DFT results

Task: estimate the DFT-r2SCAN result for YMn2GeC [Cmcm, no. 63].
Answer: volume per atom 15.0 A^3/atom

Task: estimate the DFT-r2SCAN result for Cs<sub>3</sub>AuSn<sub>4</sub> [R3m, no. 160].
Answer: volume per atom 48.9 A^3/atom